First-principles data

Fe2Co (P-3m1, no. 164), (10-10) surface plane, slab thickness = 3.4 Å; r²SCAN (remark: doubtful); density of states within about 0.2 eV of the Fermi level: 0.714 states/eV per atom; spin polarisation near the Fermi level: -58.48 %; largest spin moment on one atom: 3.142 μB
BaPtNiAl5 (Imm2, no. 44), (010) surface plane, slab thickness = 14.4 Å; r2SCAN+rVV10; density of states within about 0.2 eV of the Fermi level: 0.379 states/eV per atom
PtPS (P213, no. 198), (001) surface plane, slab thickness = 8.7 Å; MS-B86bl; density of states within about 0.2 eV of the Fermi level: 0.315 states/eV per atom
Hf3Se2 (I4/mmm, no. 139), 2D form, 3 monolayers; HSE03; density of states within about 0.2 eV of the Fermi level: 0.260 states/eV per atom
W3Cr2 (P4/mmm, no. 123); r2SCAN+rVV10; density of states within about 0.2 eV of the Fermi level: 0.498 states/eV per atom
BaMgZnGa2 (I-4m2, no. 119), (100) surface plane, slab thickness = 6.8 Å; r²SCAN; density of states within about 0.2 eV of the Fermi level: 0.443 states/eV per atom
NiAu2In, slab cut parallel to the (100) plane, ~8 Å thick ({110} of the parent tetragonal lattice), outermost In replaced by Ag; r²SCAN (remark: doubtful); density of states within about 0.2 eV of the Fermi level: 0.501 states/eV per atom
CoCu2Al2 (I4mm, no. 107), (110) surface plane, slab thickness = 4.2 Å; r2SCAN+rVV10; density of states within about 0.2 eV of the Fermi level: 0.344 states/eV per atom; spin polarisation near the Fermi level: -1.53 %; largest spin moment on one atom: 1.683 μB
Cu3V2O8, (001) film, about 12 Å thick; PBEsol; density of states within about 0.2 eV of the Fermi level: 0.387 states/eV per atom; spin polarisation near the Fermi level: -72.85 %; largest spin moment on one atom: 0.477 μB
Mg4La2PtPd (Amm2, no. 38), (010) surface plane, slab thickness = 10.7 Å; PBEsol; density of states within about 0.2 eV of the Fermi level: 0.740 states/eV per atom
La2AgSi2 (C2/m, no. 12); MS-PBEl; density of states within about 0.2 eV of the Fermi level: 0.572 states/eV per atom
La2NiAu2 (C2/m); PBEsol; density of states within about 0.2 eV of the Fermi level: 0.575 states/eV per atom; shear modulus (Hill average): 21.73 GPa; Young's modulus (Hill average): 59.70 GPa; Poisson's ratio (Hill average): 0.373; longitudinal speed of sound in a polycrystal: 3.212 km/s; transverse speed of sound in a polycrystal: 1.444 km/s
AgCuGa4 (P4/mmm, no. 123), (101) surface plane, slab thickness = 3.4 Å; r2SCAN+rVV10 (remark: doubtful); density of states within about 0.2 eV of the Fermi level: 0.429 states/eV per atom
ordered Ta0.2Nb0.8Ru (P4/m, no. 83), (110) surface plane, slab thickness = 10.1 Å; HSE06; density of states within about 0.2 eV of the Fermi level: 0.415 states/eV per atom
ZrGa2Al (I-4m2, no. 119); r²SCAN; density of states within about 0.2 eV of the Fermi level: 0.273 states/eV per atom; mean Fermi velocity: 7.530 10⁵ m/s
La2PtPd2 (Immm, no. 71), (001) surface plane, slab thickness = 12.1 Å; r²SCAN; density of states within about 0.2 eV of the Fermi level: 0.679 states/eV per atom
HfAuIn (I4/mmm); HSE06; density of states within about 0.2 eV of the Fermi level: 0.210 states/eV per atom
AuCu2Sn4, slab cut parallel to the (0001) plane, around 9 Å in thickness, indices relative to the ordered structure's axes, outermost Sn exchanged for In; HSEsol; density of states within about 0.2 eV of the Fermi level: 0.470 states/eV per atom
TiTaNb (I4mm, no. 107), (100) surface plane, slab thickness = 4.9 Å; r²SCAN; density of states within about 0.2 eV of the Fermi level: 1.049 states/eV per atom
Mg3RhAg2 (P-3m1, no. 164), (10-10) surface plane, slab thickness = 7.8 Å; mTASK (remark: doubtful); density of states within about 0.2 eV of the Fermi level: 0.316 states/eV per atom
AgInSn2 (P4/mmm, no. 123), (110) surface plane, slab thickness = 7.0 Å; r²SCAN; density of states within about 0.2 eV of the Fermi level: 0.345 states/eV per atom
VCr, (010) film, about 10 Å thick ({110} on the underlying cubic axes); r²SCAN; density of states within about 0.2 eV of the Fermi level: 0.923 states/eV per atom
LaNiGeN (P4/nmm), (100) surface, 3.8 Å film; LDA; density of states within about 0.2 eV of the Fermi level: 0.273 states/eV per atom
Mg2HfPt3 (P-3m1, no. 164), (10-10) surface plane, slab thickness = 11.8 Å; r²SCAN; density of states within about 0.2 eV of the Fermi level: 0.464 states/eV per atom
BaPt2GeBi (P21/m, no. 11), (100) surface plane, slab thickness = 9.5 Å; PBEsol; density of states within about 0.2 eV of the Fermi level: 0.533 states/eV per atom
Hf2TaGe6 (C222, no. 21), (001) surface plane, slab thickness = 13.8 Å; HSE03; density of states within about 0.2 eV of the Fermi level: 0.413 states/eV per atom
Ca2ZnGa6 (C2/m), (110) surface, 20.1 Å film; r2SCAN+D3(BJ); density of states within about 0.2 eV of the Fermi level: 0.320 states/eV per atom
Ta2Co (I4/mcm), (100) surface, 6.1 Å film; r2SCAN+rVV10; density of states within about 0.2 eV of the Fermi level: 1.127 states/eV per atom
LaAu2Ag2 (I4/mmm, no. 139), (100) surface plane, slab thickness = 6.0 Å; LDA; density of states within about 0.2 eV of the Fermi level: 0.538 states/eV per atom
TiV3C2P2 (P3m1, no. 156), (11-20) surface plane, slab thickness = 7.6 Å; HSEsol; density of states within about 0.2 eV of the Fermi level: 0.376 states/eV per atom
Au4Ag3Sn2 (C2/m, no. 12), (100) surface plane, slab thickness = 8.7 Å; HSE06 (remark: doubtful: the cells may differ in a second way, such as a distortion that only some of them made, so their differences needn't come from the stated change); density of states within about 0.2 eV of the Fermi level: 0.230 states/eV per atom
SnTe2 (P-3m1, no. 164), (10-11) surface plane, slab thickness = 9.3 Å; LDA; density of states within about 0.2 eV of the Fermi level: 0.738 states/eV per atom